1. ordered ZnS0.4Se0.6 [I-4m2, #119], +1% biaxial strain in the (100) plane: DFT-PBE hole mass (harmonic mean over directions) 0.272 m_e, energy relative to the unstrained cell 1.448 meV/atom, mean in-plane stress, positive in tension 1.169 GPa
2. HfPbGe2 [P-4m2, #115]: DFT-PBEsol mean Fermi velocity 3.774 10⁵ m/s
3. ordered LiBr0.75Cl0.25 [Pm-3m, #221], +2.25% shear strain between [001] and [110]: HSE06@PBE calculated smallest direct gap 6.252 eV
4. TaC (tantalum carbide) [P63mc, #186], started as P63mc (form 2): DFT (r2SCAN) density of states within about 0.2 eV of the Fermi level 0.332 states/eV per atom
5. rutile TiO2 [P42/mnm], -0.5% biaxial strain in the (001) plane: hybrid DFT (HSE06) calculated smallest direct gap 3.397 eV; vs experiment: unstrained TiO2 (rutile, P42/mnm): smallest direct gap 3.2 eV
6. Ti3Ag5 [P4/mmm]: DFT-PBEsol density 8.581 g/cm³, mean distance to the nearest neighbour 2.788 Å, lattice constant a 3.368 Å, lattice constant c 11.65 Å, mean distance from the Ag site to its first shell of neighbours 2.891 Å
7. CsCl-type ruthenium aluminide, +1% biaxial strain in the (001) plane: MACE-MPA-0 (machine-learned potential) energy relative to the unstrained cell 3.352 meV/atom, mean in-plane stress, positive in tension 3.874 GPa
8. ordered Cd0.75Mg0.25Se0.75Te0.25 [P3m1, #156], +1% uniaxial strain along [11-20]: DFT-PBEsol electron effective mass 0.08 electron masses
9. 1T-hafnium disulfide [P-3m1, #164]: DFT (LDA) volume 20.7 Å³ per atom
10. La2Zn17 [R-3m, #166], +2.25% uniaxial strain along [1-100]: DFT (LDA) density of states within about 0.4 eV of the Fermi level 0.265 states/eV per atom
11. ScGe2SbTe5 [P3m1, #156], -1% biaxial strain in the (0001) plane: rev-vdW-DF2 lattice constant a 4.172 Å, lattice constant c 17.20 Å, density 6.085 g/cm³, mean distance to the nearest neighbour 2.921 Å, shortest distance from Sc to its first shell of neighbours 2.878 Å, longest distance from Sc to its first shell of neighbours 3.005 Å
12. MgBe2P2 [P-3m1, #164], -0.8% uniaxial strain along [11-20]: DFT (LDA) (remark: without LO-TO splitting) highest zone-center phonon 537 cm⁻¹